Simulation summary

Within r2SCAN+rVV10, the reaction Al(NH2)* + F* + NH3(g) → Al(NH2)2* + HF(g) at a top Al atom (originally bonded to 3 F and 3 O) on fluorinated α-Al2O3(0001) with 10.2 F/nm² (in a rebuilt form of the surface, 1.37 nm² cell) (remark: not checked against measurements; the surface has many rebuilt forms, and lower ones may exist) is found to have an energy change on ligand uptake of 0.21 eV.